DFT results

a-HfO2 (6.7 OH/nm²), reaction [C8H17O3P]H* + HfCp(NMe2)3 → [C8H17O3P]Hf(C5H5)(NMe2)2* + HNMe2 (HfCp(NMe2)3 = (cyclopentadienyl)tris(dimethylamido)hafnium) at a full inhibitor layer of octylphosphonic acid (bound by OctPO3H2 + OH* → PC8H17O3* + H* + H2O; 5.0 per nm²), 1.19 nm² surface unit cell, gas-phase pressure of 10 Pa; transition-state theory on HSE06-D3(BJ)//r2SCAN+rVV10 (remark: not checked against measurements; from a constrained structure, not a true saddle; one patch of a glass that a learned potential made; the reference layer relaxed to a lower form; with estimated vibrations); Arrhenius parameter Ea for the rate constant from the adsorbed state at 250 °C 7.89 eV; log10 k_fwd (k_fwd in s⁻¹, adsorbed reactant) at 250 °C -67.9; log10 of the fraction of impinging molecules that react at 250 °C -82.2
clean W(110), reaction HfCp(OMe)3 → C8H13HfO3* + H* (by C-H scission; HfCp(OMe)3 = (cyclopentadienyl)trimethoxohafnium) at a full inhibitor layer of acetic acid (bound by AcOH → C2H3O2* + ½ H2; 7.4 per nm²), less one molecule per cell,, 1.48 nm² surface unit cell, gas-phase pressure of 10 Pa; transition-state theory on rev-vdW-DF2//r2SCAN+rVV10 (remark: not checked against measurements; with estimated vibrations); Arrhenius parameter Ea for the rate constant from the adsorbed state at 250 °C 1.70 eV; log10 k_fwd (k_fwd in s⁻¹, adsorbed reactant) at 250 °C -9.3
clean Cu(111), reaction AlCl3 → AlCl2* + Cl* at a full inhibitor layer of aniline (bound by aniline → C6H6N* + ½ H2; 5.4 per nm²), 1.48 nm² surface unit cell, gas-phase pressure of 10 Pa; transition-state theory on optB88-vdW//r2SCAN+rVV10 (remark: not checked against measurements; an inhibitor lifts off the surface, over an unknown barrier; from a constrained structure, not a true saddle; includes a rearrangement of the surface; the top may be a constrained point on the way into the layer; with estimated vibrations); Arrhenius parameter Ea for the rate constant from the adsorbed state at 250 °C 0.65 eV; log10 k_fwd (k_fwd in s⁻¹, adsorbed reactant) at 250 °C 7.2; base-10 logarithm of the reverse rate coefficient in s⁻¹ at 250 °C 8.9; log10 of the forward rate per site in s⁻¹ at 250 °C, ignoring the reverse reaction 2.0
methylated a-SiO2 (SiOCH model) with 2.8 Si-CH3 and 1.4 OH per nm², reaction O-H* + Cu(dmap)2 → O-Cu(dmap)* + Hdmap (Cu(dmap)2 = bis(1-dimethylamino-2-propoxo)copper), 1.45 nm² surface unit cell, gas-phase pressure of 10 Pa; transition-state theory on r2SCAN+rVV10 (remark: this method missed its lab check on sticking probabilities; one patch of a glass that a learned potential made; the slab may have a lower form); Arrhenius parameter Ea for the rate constant from the adsorbed state at 250 °C 0.46 eV; log10 of the prefactor of the reaction from the adsorbed state in s⁻¹ at 250 °C 12.7; log10 k_fwd (k_fwd in s⁻¹, adsorbed reactant) at 250 °C 8.2; base-10 logarithm of the reverse rate coefficient in s⁻¹ at 250 °C 11.5; log10 of the fraction of impinging molecules that react at 250 °C -0.7
bare Ru(0001), reaction Ta(NtBu)(NMe2)3 → C10H26N4Ta* + H* (by C-H scission; Ta(NtBu)(NMe2)3 = (tert-butylimido)tris(dimethylamido)tantalum) at a full inhibitor layer of butanethiol (bound by BuSH → C4H9S* + ½ H2; 5.7 per nm²), less one molecule per cell,, 1.57 nm² cell, gas at 10 Pa; transition-state theory on r2SCAN+rVV10 (remark: not checked against measurements; an unconfirmed saddle; with estimated vibrations); Arrhenius parameter Ea for the rate constant from the adsorbed state at 250 °C 2.02 eV; log10 of the prefactor of the reaction from the adsorbed state in s⁻¹ at 250 °C 8.8; log10 k_fwd (k_fwd in s⁻¹, adsorbed reactant) at 250 °C -10.6; base-10 logarithm of the reverse rate coefficient in s⁻¹ at 250 °C 8.1; log10 of the fraction of impinging molecules that react at 250 °C -24.0
a-Al2O3 (7.2 OH/nm²), reaction [C7H5O2]* + MoCl5 → Cl* + [C7H5O2]MoCl4* at a full inhibitor layer of benzoic acid (bound by PhCOOH + OH* → C7H5O2* + H2O; 4.5 per nm²), 1.11 nm² surface unit cell, gas-phase pressure of 10 Pa; transition-state theory on optB88-vdW//r2SCAN+rVV10 (remark: not checked against measurements; from a constrained structure, not a true saddle; one patch of a glass that a learned potential made; the slab has a lower form; with estimated vibrations); Arrhenius parameter Ea for the rate constant from the adsorbed state at 400 °C 3.91 eV; log10 k_fwd (k_fwd in s⁻¹, adsorbed reactant) at 400 °C -18.9; log10 of the fraction of impinging molecules that react at 400 °C -31.4
clean (100)-oriented TiN surface, reaction Mo(cht)(CO)3 → Mo(cht)(CO)2* + CO* (and then CO leaves to the gas; Mo(cht)(CO)3 = tricarbonyl(cycloheptatriene)molybdenum) at a full inhibitor layer of ethanol (bound by EtOH → C2H5O* + ½ H2; 6.7 per nm²), less one molecule per cell,, 1.78 nm² surface unit cell, gas-phase pressure of 10 Pa; transition-state theory on rev-vdW-DF2//r2SCAN+rVV10 (remark: not checked against measurements; from a constrained structure, not a true saddle; with estimated vibrations); Arrhenius parameter Ea for the rate constant from the adsorbed state at 250 °C 1.88 eV; log10 k_fwd (k_fwd in s⁻¹, adsorbed reactant) at 250 °C -7.2; base-10 logarithm of the reverse rate coefficient in s⁻¹ at 250 °C 6.2; log10 of the fraction of impinging molecules that react at 250 °C -21.2